Simulation summary

At the r²SCAN level, W3Mo [R-3m, rhombohedral] shows an interband ε2 (0.5 eV) of 16, an interband ε2 (0.75 eV) of 27, an interband ε2 (1 eV) of 19, an interband ε2 (1.25 eV) of 17, an interband ε2 (1.5 eV) of 19 and an interband ε2 (2 eV) of 27. At the r²SCAN level, PuPd [Pnma] shows an interband ε2 (0.5 eV) of 51, an interband ε2 (0.75 eV) of 42, an interband ε2 (1 eV) of 34, an interband ε2 (1.25 eV) of 29, an interband ε2 (1.5 eV) of 25 and an interband ε2 (2 eV) of 19. According to r²SCAN, NiSi2P3 [Imm2, orthorhombic] has an interband ε2 (0.5 eV) of 8.1, an interband ε2 (0.75 eV) of 15, an interband ε2 (1 eV) of 19, an interband ε2 (1.25 eV) of 5.4, an interband ε2 (1.5 eV) of 2.2 and an interband ε2 (2 eV) of 5.3. At the r²SCAN level, Hf2Zn3Ga [Pmm2, orthorhombic] shows an interband ε2 (0.5 eV) of 31, an interband ε2 (0.75 eV) of 26, an interband ε2 (1 eV) of 22, an interband ε2 (1.25 eV) of 23, an interband ε2 (1.5 eV) of 25 and an interband ε2 (2 eV) of 17. According to r²SCAN, Sr2NiAuAs2 [P-6m2, hexagonal] has an interband ε2 (3 eV) of 7.0 and an interband ε2 (5 eV) of 5.3. At the r²SCAN level, MgZn2Sb2 [P-3m1] shows an interband ε2 (0.5 eV) of 2.2, an interband ε2 (0.75 eV) of 1.7, an interband ε2 (1 eV) of 2.2, an interband ε2 (1.25 eV) of 3.3, an interband ε2 (1.5 eV) of 5.3 and an interband ε2 (2 eV) of 14. According to r²SCAN, BaScB12 [Fm-3m] has an interband ε2 (3 eV) of 5.3 and an interband ε2 (5 eV) of 10. At the r2SCAN+rVV10 level, Y3MgIn3Te8 [R-3m, rhombohedral] shows an interband ε2 (0.5 eV) of 4.1, an interband ε2 (0.75 eV) of 2.8, an interband ε2 (1 eV) of 4.5, an interband ε2 (1.25 eV) of 5.4, an interband ε2 (1.5 eV) of 3.9 and an interband ε2 (2 eV) of 4.7. At the r²SCAN level, CaZn2Ge2 [P4/nmm] shows an interband ε2 (3 eV) of 22 and an interband ε2 (5 eV) of 6.7. At the r²SCAN level, CuPt4S8 [R-3m] shows an interband ε2 (3 eV) of 13 and an interband ε2 (5 eV) of 5.2. At the r²SCAN level, Zr4AlC2P [P-6m2, hexagonal] shows an interband ε2 (0.5 eV) of 14, an interband ε2 (0.75 eV) of 16, an interband ε2 (1 eV) of 15, an interband ε2 (1.25 eV) of 19, an interband ε2 (1.5 eV) of 18 and an interband ε2 (2 eV) of 16. According to r²SCAN, ScRhAu2 [I4/mmm] has an interband ε2 (3 eV) of 25 and an interband ε2 (5 eV) of 7.6.